Ti3Ag3Au (space group Cmmm), -1.6% biaxial strain in the (010) plane by PBEsol => a-axis length 4.611 Å, length of lattice vector b 21.33 Å, unit-cell parameter c 4.612 Å, density 9.723 g cm⁻³, nearest-neighbor distance averaged over all atoms 2.732 Å, shortest center-to-vertex distance in the Au coordination polyhedron 2.716 Å
Sr₂UMgO₆ (space group #225) by CHGNet 0.3.0 (machine-learned potential) => bulk modulus 117 GPa
Ca2CdPBi (space group Cmc21), -0.75% uniaxial strain along [100] by r2SCANh => calculated direct band gap 0.984 eV
Fe₂CoB₂ (space group #71), at 5 GPa by r²SCAN => net magnetic moment μ 1.03 μ_B/atom